{"formula": "Ca₃CuIn₃Si₂", "sg": "#189", "xc": "DFT (LDA)", "remark": "doubtful: it includes the strain energy of another functional's geometry", "E_form [eV/atom]": -0.45}
{"formula": "V4Al5", "sg": "I4/mmm", "xc": "rev-vdW-DF2", "remark": "doubtful: it includes the strain energy of another functional's geometry", "E_form [eV/atom]": -0.17}
{"formula": "Ca₄Au₂Ge", "sg": "#166", "xc": "MACE-MPA-0 (machine-learned potential)", "E_form [eV/atom]": -0.67}
{"formula": "Mg₄GaSn₅", "sg": "#123", "xc": "DFT (LDA)", "remark": "doubtful: it includes the strain energy of another functional's geometry", "E_form [eV/atom]": -0.03}
{"formula": "MgHgZn2Te4", "sg": "I-42m", "xc": "DFT-PBEsol", "E_form [eV/atom]": -0.43}
{"formula": "ordered YSn₀.₇₅Si₁.₂₅", "sg": "#5", "xc": "PET-OMAD-S (machine-learned potential)", "E_form [eV/atom]": -0.48}
{"formula": "NaAgF₂", "sg": "#12", "xc": "DFT-PBEsol", "E_form [eV/atom]": -1.80}
{"formula": "WCo₂Pt", "sg": "#63", "xc": "LAK", "remark": "doubtful: it includes the strain energy of another functional's geometry", "E_form [eV/atom]": 0.18}
{"formula": "SnInS₂Br", "sg": "#11", "case": "nanosheet, layer count 1", "xc": "rev-vdW-DF2", "E_form [eV/atom]": -0.63}
{"formula": "CuI₂Br", "sg": "#11", "xc": "SevenNet-l3i5 (machine-learned potential)", "E_form [eV/atom]": -0.26}
{"formula": "Ti4CrPd3", "sg": "P4/mmm", "xc": "DFT-PBEsol", "E_form [eV/atom]": -0.44}
{"formula": "ZrNbO4F", "sg": "C2/m", "xc": "DFT (r2SCAN)", "remark": "doubtful: two programs disagree under PBEsol", "E_form [eV/atom]": -3.34}
{"formula": "Zr₃Se₄Te₂", "sg": "#12", "case": "nanosheet, layer count 1", "xc": "r2SCAN+D3(BJ)", "E_form [eV/atom]": -1.31}
{"formula": "VN", "sg": "#109", "xc": "DFT (LDA)", "remark": "doubtful: it includes the strain energy of another functional's geometry", "E_form [eV/atom]": -1.65, "experimental value": "VN (face centred cubic, Fm-3m): formation enthalpy -218 kJ/mol"}
{"formula": "Lu3Au5", "sg": "P-62m", "xc": "OFR2", "E_form [eV/atom]": -0.81}
{"formula": "Fe3CuSb4Te4", "sg": "Pm", "xc": "SOGGA", "remark": "not the ground state", "E_form [eV/atom]": 0.28}
{"formula": "HfZr₅Si₃", "sg": "#38", "xc": "DFT (r2SCAN)", "E_form [eV/atom]": -0.78}
{"formula": "Nb2CSe2", "sg": "P-3m1", "case": "sheet, 1 layer", "xc": "HSE06+D3(BJ)", "remark": "doubtful: it includes the strain energy of another functional's geometry", "E_form [eV/atom]": -0.82}
{"formula": "Mg₃ZnC₄N₈", "sg": "#166", "xc": "DFT (r2SCAN)", "E_form [eV/atom]": -0.62}
{"formula": "SrMg₄", "sg": "#87", "xc": "hybrid DFT (HSE06)", "remark": "doubtful: it includes the strain energy of another functional's geometry", "E_form [eV/atom]": 0.00}
{"formula": "ordered TiSe₀.₅S₂.₅", "sg": "#6", "xc": "r2SCAN+D3(BJ)", "E_form [eV/atom]": -1.19}
{"formula": "scheelite ScVO₄", "xc": "DFT-PBEsol", "E_form [eV/atom]": -2.89}
{"formula": "Ti2Co2NiSi4", "sg": "P-3m1", "xc": "MACE-MPA-0 (machine-learned potential)", "E_form [eV/atom]": -0.49}
{"formula": "TaReSi", "sg": "#189", "xc": "DFT (r2SCAN)", "E_form [eV/atom]": -0.52}